crystal	space group	system	functional	remark	result
HfTi$_2$PtSe$_8$	#10	[100]–[010] shear strain: +2.4%	LDA	-	density of states within about 0.4 eV of the Fermi level 0.365 states/eV per atom
Mg$_3$TaO$_4$	#65	-	revTPSS	-	density of states within about 0.4 eV of the Fermi level 0.304 states/eV per atom
LiZrNiIn	#215	-	r²SCAN	-	density of states within about 0.4 eV of the Fermi level 0.396 states/eV per atom; energy relative to the F-43m order 188.9 meV/atom
AgFe2SbTe4	Aem2	-	LDA	-	density of states within about 0.4 eV of the Fermi level 0.860 states/eV per atom; spin polarisation near the Fermi level 5.10 %; largest spin moment on one atom 2.459 μB
UGa	#65	initial space group Cmcm	PBEsol	doubtful	density of states within about 0.4 eV of the Fermi level 1.978 states/eV per atom; largest spin moment on one atom 0.910 μB
Hf$_2$Ta$_3$Al$_6$	#65	at the lattice parameters of Ta$_3$W$_2$Al$_6$	PBEsol	-	density of states within about 0.4 eV of the Fermi level 0.656 states/eV per atom
TaMoWReSe$_8$	#25	-	OFR2	-	density of states within about 0.4 eV of the Fermi level 0.421 states/eV per atom
Zr$_4$Ti$_4$Ag$_3$Hg	#107	-	r²SCAN+SOC	-	density of states within about 0.4 eV of the Fermi level 0.800 states/eV per atom
ZrTi3B2	Cm	-	r²SCAN	-	density of states within about 0.4 eV of the Fermi level 0.768 states/eV per atom
Sr$_2$CaMgCu$_4$Sb$_4$	#12	+1% biaxial strain in (001), no Poisson relaxation	HSE06	-	density of states within about 0.4 eV of the Fermi level 0.052 states/eV per atom
TiNb$_3$Pd$_{12}$	#164	at the lattice parameters of Zr$_3$TiPd$_{12}$	HSE03	-	density of states within about 0.4 eV of the Fermi level 0.741 states/eV per atom
V$_3$Te	#121	-	AM05	-	density of states within about 0.4 eV of the Fermi level 1.065 states/eV per atom
Ni$_9$AuSn$_2$	#164	-	HSE06	-	density of states within about 0.4 eV of the Fermi level 0.569 states/eV per atom
MgZr$_6$Al	#65	P4/mmm ordering	PBEsol	-	density of states within about 0.4 eV of the Fermi level 0.923 states/eV per atom
NiPdPb$_2$O$_8$	#44	-	PBEsol	doubtful: the average over energy may be far from the value at the Fermi level itself, and can even change the other way	density of states within about 0.4 eV of the Fermi level 0.550 states/eV per atom
WCr$_2$PtC	#123	+1% biaxial strain in (001), no Poisson relaxation	PBEsol+SOC	-	density of states within about 0.4 eV of the Fermi level 0.926 states/eV per atom; largest spin moment on one atom 1.384 μB; largest orbital moment on one atom, in size 0.011 μB
Zr$_2$Ti$_2$Fe$_2$As$_3$	#46	-	r²SCAN	-	density of states within about 0.4 eV of the Fermi level 0.598 states/eV per atom; energy relative to the Amm2 order 48.89 meV/atom
HfZr2Pt4Ge4	Immm	at 4 GPa	PBEsol	doubtful: the average over energy may be far from the value at the Fermi level itself, and can even change the other way	density of states within about 0.4 eV of the Fermi level 0.345 states/eV per atom
Co6LiZnGa4	I4/mmm	+0.5% biaxial strain in the (100) plane	SG4	-	density of states within about 0.4 eV of the Fermi level 0.908 states/eV per atom
In$_4$B$_3$N$_2$As$_5$	#160	-	r²SCAN	-	density of states within about 0.4 eV of the Fermi level 0.256 states/eV per atom
Zr9Pd11	I4/m	at 8 GPa	r²SCAN	-	density of states within about 0.4 eV of the Fermi level 0.764 states/eV per atom
Mn4FeRu3Ni4Ga4	P-43m	+1.5% uniaxial strain along [111]	PBEsol	-	density of states within about 0.4 eV of the Fermi level 0.696 states/eV per atom; spin polarisation near the Fermi level 49.69 %; largest spin moment on one atom 3.024 μB; energy relative to the unstrained cell 2.606 meV/atom; uniaxial stress, positive in tension 4.494 GPa
Hf$_3$ZrIn$_2$C$_2$	#164	P-3m1 ordered phase, 0% dissimilar pairs	r²SCAN	-	density of states within about 0.4 eV of the Fermi level 0.275 states/eV per atom; energy relative to the P3m1 order 1.141 meV/atom
TaNb$_2$Si$_6$	#1	-	HSE06	-	density of states within about 0.4 eV of the Fermi level 0.255 states/eV per atom
CuRh2Se4	Fd-3m	-2.25% biaxial strain in the (100) plane, other dimensions held	r²SCAN	-	density of states within about 0.4 eV of the Fermi level 0.421 states/eV per atom; energy relative to the unstrained cell 14.96 meV/atom; mean in-plane stress, positive in tension -5.591 GPa
TaS$_2$	#187	-	BEEF-vdW	-	density of states within about 0.4 eV of the Fermi level 0.641 states/eV per atom
MnRhO$_4$	#4	-	BEEF-vdW	-	density of states within about 0.4 eV of the Fermi level 0.490 states/eV per atom; spin polarisation near the Fermi level 45.72 %; largest spin moment on one atom 2.830 μB
SbB$_7$P$_6$As$_2$	#156	-	SCAN	-	density of states within about 0.4 eV of the Fermi level 0.058 states/eV per atom
Cd$_4$Sn$_2$S$_3$Te$_3$	#156	-	PBEsol	-	density of states within about 0.4 eV of the Fermi level 0.196 states/eV per atom
Ni$_2$Cu$_4$Al$_9$	#164	-	optB88-vdW	-	density of states within about 0.4 eV of the Fermi level 0.241 states/eV per atom
Fe3CoNi8	C2/m	-	r²SCAN	-	density of states within about 0.4 eV of the Fermi level 0.569 states/eV per atom; spin polarisation near the Fermi level -51.42 %; largest spin moment on one atom 3.095 μB
Fe$_3$Co$_2$Pt$_6$Ni	#38	1.5 GPa	r²SCAN	-	density of states within about 0.4 eV of the Fermi level 0.686 states/eV per atom; spin polarisation near the Fermi level -54.34 %; largest spin moment on one atom 3.280 μB